Computed values

We ran r2SCAN on Sn4S5 [I4/m] and found that its density of states within about 0.4 eV of the Fermi level is 0.375 states/eV per atom.
We ran rVV10 on Nb_W in WSnS₄ [Cm] (1 in 6) and found that its density of states within about 0.4 eV of the Fermi level is 0.410 states/eV per atom.
We ran r2SCAN on a (110)-oriented film of ThSe (about 10 Å thick, with Hf for the outermost Th) and found that its density of states within about 0.2 eV of the Fermi level is 0.590 states/eV per atom.
When the (110) face of Ti₃Cu₂ [I4/mmm] (4.3 Å film) is calculated with BEEF-vdW, the work function is 4.40 eV.